Computed values

| compound | symmetry | method | remark | B0 [GPa] |
|---|---|---|---|---|
| orthorhombic Ag2Cu4Al | Imm2 | EAM (force field) | doubtful: it relaxed to a cell whose proportions differ from the given one's by over 8% | 110 |